Simulation summary

Tl₂CeI₄Br₂ (C2/m, #12)
functional: r2SCAN+rVV10
mean atomic volume: 39.2 Å³ per atom

sodium aluminum oxide Na₁₇Al₅O₁₆ (Cm, #8)
functional: DFT-r2SCAN
mean atomic volume: 13.2 Å³ per atom